We ran GGA-PBEsol on PbSi3C4 [P3m1, no. 156] (+0.75% [11-20] uniaxial strain) and found that its strain energy per atom is 0.706 meV/atom and its longitudinal stress in uniaxial tension (+) or compression (−) is 2.543 GPa.
When niobium phosphide (NbP) [Fm-3m, no. 225] is calculated with GGA-PBE (remark: doubtful: it includes the strain energy of another functional's geometry), the E_form is -0.63 eV per atom.
When InGaAl2O6 [R3] (+2.4% biaxial strain in the (0001) plane) is calculated with MACE-MPA-0 (machine-learned potential), the strain energy per atom is 15.04 meV/atom and the average in-plane stress (tensile positive) is 9.623 GPa.
We ran HSEsol on a two-dimensional (2D) nanosheet of GeSc2Se2Te2 (remark: doubtful) and found that its electron affinity is 5.74 eV.
We ran CHGNet 0.3.0+D3(BJ) (machine-learned potential) on SnZrPb2O6 [R3m, no. 160] (-1.5% [0001] uniaxial strain) and found that its strain energy per atom is 1.011 meV/atom and its longitudinal stress in uniaxial tension (+) or compression (−) is -1.556 GPa.
When InB6N7 [Fmm2, no. 42] is calculated with PET-OMat-S+D3(BJ) (machine-learned potential) (remark: without LO-TO splitting), the maximum zone-center phonon frequency (no LO-TO splitting) is 1489 cm-1.
When WSeTe [Pnnm, no. 58] is calculated with GGA-PBE, the theoretical bandgap energy is 0.85 eV.
We ran PW91 on NbZrPb2O6 [P4/mmm, no. 123] (+3% [001] uniaxial strain, lateral dimensions fixed) and found that its electronic density of states near the Fermi level (within about 0.2 eV) is 0.342 states/eV per atom.
We ran GGA-PBE on TiSiN2O [Cc] and found that its V/N is 14.4 Å3/atom.
We ran GGA-PBEsol on AlNb4Te8 [F-43m, no. 216] ((111) in-plane biaxial strain of +1.5%) and found that its unit-cell parameter a is 11.12 angstrom, its theoretical density is 6.851 g/cc, its average nearest-neighbor distance is 2.680 angstrom, its minimum first-shell distance around Te is 2.635 angstrom, its longest Te–neighbour distance in the first coordination sphere is 2.994 angstrom and its εzz (z normal to the (111) plane) is -1.398 %.
We ran PET-OMat-S+D3(BJ) (machine-learned potential) on BiAg3Se3 [R3c, no. 161] and found that its B0 is 34 GPa.
We ran LDA on GeSi9 [R3m, no. 160] ((0001) in-plane biaxial strain of +3%) and found that its average in-plane stress (tensile positive) is 5.899 GPa.